First-principles data

[PET-OMat-S (machine-learned potential)] monoclinic Mg2Cd2Zn2Se5S in C2: K0 = 49 GPa
[r2SCAN meta-GGA] Nb3VCr2Co2 in I4mm (remark: doubtful: a missing or small moment may come from starting with too little spin, or none): K0 = 220 GPa
[r2SCAN meta-GGA] Pd3PtSe8 in R-3: K0 = 96 GPa
[DFT (PBEsol)] monoclinic Na2ScSbS4 in P2/m: K0 = 51 GPa